free-standing (001) slab of tetragonal (P42/nmc) Hf₀.₅Zr₀.₅O₂ with 2 cation layers, indices defined for lattice constants 3.6, 3.6, 5.2 Å, hafnium and zirconium occupying alternate planes, double-sided adsorption with 2 H₂O per side in a 26 Å² cell by one-shot HSE06 on r2SCAN+rVV10 orbitals and geometries (remark: not checked against measurements; it may have no barrier to the lower form; sensitive to the arrangement of H; only metastable; the k-mesh can miss a band edge) → χ (from bulk CBM, face with higher E_vac) 0.64 eV, electron affinity χ of the lower-E_vac face, referenced to the bulk conduction band minimum 0.14 eV